Crystal & Symmetry & Functional & Static dielectric constant ε_0 & experiment \\
\hline
tetragonal Ge3Si & P-4m2, tetragonal & r²SCANh & 14 & - \\
orthorhombic lithium metasilicate (Li2SiO3) & Cmc21, orthorhombic & PBE0 & 6 & static permittivity 6.7 (1 kHz to 10 MHz) \\
Li4P2O7 & P-1 & HSE06 & 5 & - \\
tetragonal spinel manganese orthotitanate & - & r²SCAN+U, with HSE06's ε∞ & 19 & - \\